First-principles data

V_O with OH added near the Si₄O₅N₂/Si(001) interface (d_int = 0.3 Å (in a-Si₄O₅N₂, from interface #1)) was studied in HISS (remark: one site in one model; a lower structure may be missing; its depth differs with its charge; the same calculation in HSE06 missed its lab check), where its 0/-1 CTL with respect to the VBM of Si equals 1.25 eV.
An O atom (bonded to 1 Si at 1.53 Å; 0.0 Å from the defect's centre; 5.5 Å into the amorphous SiO2 from the interface) at an O dangling bond (backed by one Si) (charge -1; 5.5 Å into the amorphous SiO2 from the interface) in a stack of SiO₂ on Si₀.₅Ge₀.₅(001) pseudomorphic to Si was studied in r2SCAN ΔSCF on HSE06 geometries (remark: atoms' shifts narrowly missed their lab check; one small model of the interface; the alloy is an ordered stand-in), where its change in the same atom's O 1s binding energy on introducing the defect equals -5.19 eV.
Within DD-PBE0 on r2SCAN geometries, interstitially incorporated Mo in amorphous Al₂SiO₅ (ensemble mean over amorphous models, lowest-energy site in each) (remark: not checked against measurements; a learned potential made the glass) is found to have a (3+/2+) CTL above the VBM of 3.31 eV.
One impact of a neutral 35 eV Ar atom on CH₃-functionalized amorphous SiO₂ (4.1 Si-CH₃ per nm²) (polar angle 0°, aim offset 0.1 Å from the middle of the largest open gap between the top atoms, incoming line 1.83 Å from O (1.7 Å below top) and 1.53 Å from O (2.5 Å below top), 0 K substrate, depths below the host's highest atom, negative above it) was studied in r2SCAN molecular dynamics (remark: the total energy wasn't well conserved; one trajectory, not a mean; a learned potential made the glass), where its change in potential energy ΔU at t = 31.8 fs equals 8.59 eV, its change in potential energy ΔU at t = 37.8 fs equals 15.50 eV, its change in potential energy ΔU at t = 135.5 fs equals 16.25 eV, its change in potential energy ΔU at t = 299 fs equals 10.91 eV, its change in potential energy ΔU at t = 456.5 fs equals 8.57 eV and its change in potential energy ΔU at t = 665 fs equals 4.45 eV.
Within r2SCAN on HSE06 geometries, a complex of Mg on a lattice site and Al on a lattice site in diamond (carbon) (charge 0, spin 1/2, about Cs symmetry, nucleus: C with 3 C at 1.48 to 1.63 Å, 1 Mg at 1.83 Å and 1 Al at 2.23 Å, 3.02 Å from the atom with the most spin, mean of 2 alike) is found to have a N↑ − N↓ in the atom's Voronoi cell of 0.069 electrons.
a freestanding HfO₂ membrane with (100) faces and 6 cation layers, derived from the polar oIII polymorph (Pca2_1) (polar axis c, 1×2 cell, bare, doped with 1 Al for Hf and 1 F for O per 51 Å² cell, dopants in the middle layers) was studied in one-shot HSE06 on r2SCAN+rVV10 orbitals and geometries (remark: not checked against measurements; the doped film is only metastable; includes a rearrangement of a face), where its Al solution energy with corundum Al2O3 and HF as sources and monoclinic HfO₂ and H₂O as sinks equals -0.180 eV per Al.
Within HSE, a Si vacancy near the interface of HfO₂/SiO₂ on (110)-oriented Si (2.7 Å into the Si from interface 4, the lower (110) face of Si against SiO2, at a site bonded to 4 Si) (remark: one site in one model; this method missed its lab check; includes rebonding) is found to have a vertical transition level relative to the Si valence band maximum, q = -1 → -2 of 1.45 eV, a relaxation energy after the vertical transition from charge -1 to -2 of 0.36 eV, a vertical transition level relative to the Si valence band maximum, q = -2 → -1 of 0.78 eV, a relaxation energy after the vertical transition from charge -2 to -1 of 0.32 eV and a configuration-coordinate difference ΔQ between the -1 and -2 charge states of 4.1 amu^½ Å.
Within LAK on r2SCAN geometries, hexagonal SiC (4H, P6₃mc) containing 7.6×10²⁰ S atoms/cm³ in place of 1.56% of the C atoms (dopants neutral and periodically repeated, site with 4 Si nearest neighbours (hexagonal), cell held at the undoped r2SCAN lattice, Wyckoff site symmetry m, SOC off) (remark: not checked against measurements; another form is close in energy, and other methods may prefer it) is found to have a calculated average in-gap impurity band energy relative to the VBM of 2.23 eV, a calculated in-gap impurity band minimum (energy above the VBM) of 1.95 eV, a calculated energy above the VBM of the top of the impurity band in the bandgap of 2.35 eV, an in-gap impurity band filling of 100 %, a S character of the in-gap impurity band of 2 % and a weight on the first coordination shell of S of the impurity band (IB) within the bandgap of 25 %.
Within rev-vdW-DF2, the reaction Ru(Me-amd)* + H* → Ru* + HMe-amd* on Al/Ru-terminated RuAl(110) (HMe-amd: N,N'-dimethylacetamidine, Me-amd: N,N'-dimethylacetamidinate) (remark: the saddle is only one stage's, and another may be higher; DFT didn't follow the whole path) is found to have a Ru–N distance in the transition state, breaking bond of 2.09 Å, a r(N···H) of the newly forming bond in the transition structure of 1.47 Å, a rigid-slab imaginary frequency at the first-order saddle point, given as a positive number of 1192 cm⁻¹, a net charge on the adsorbate at the saddle point (Bader partitioning) of -1.02 e and a zero-point energy correction to the forward activation energy of -0.05 eV.
Within HISS, Se substituting for O in monoclinic gallium oxide (O site in a shell of 4 Ga, mean radius 2.01 Å, charge states +4 and +3 with net moments of 0 μB and 1 μB respectively, the +3 state being metastable) (remark: it has rearranged away from the named sites; one charge is never the lowest (negative U); an unsure charge correction; from an extrapolated curve; such values missed their lab check) is found to have a Franck–Condon relaxation energy in charge state +3 after a vertical transition from charge state +4 of 2.47 eV and a S (q = +3, from the q = +4 geometry) of 61.
Within ωB97M-V//ωB97X-D3(BJ), the gas-phase formation of GeH₃NHN(CH₃)₂ and H₂ from GeH₄ and (CH₃)₂NNH₂ by protonolysis is found to have a heat of reaction ΔH at 298 K of 9.7 kJ/mol, a ΔG of reaction at 100 °C and 1 bar of 18.4 kJ/mol, a ΔG of reaction at 200 °C and 1 bar of 20.5 kJ/mol, a ΔG of reaction at 300 °C and 1 bar of 22.1 kJ/mol and a ΔG of reaction at 400 °C and 1 bar of 23.5 kJ/mol.
Within PBEsol ΔSCF on r2SCAN+rVV10 geometries, an O atom (bonded to C, and to Ru of the surface; one of 3 alike) of intact adsorbed Cr(CO)6 on Ru(0001) with a quarter monolayer of atomic oxygen adsorbed at hcp hollows in a (2×2) arrangement (surface coverage 0.99 nm⁻²) (remark: its lab check passed, but had no case like this; at best metastable, as a reacted form is lower) is found to have an O 1s binding energy (referenced to the Fermi level, calibrated to one measured line) of 531.25 eV.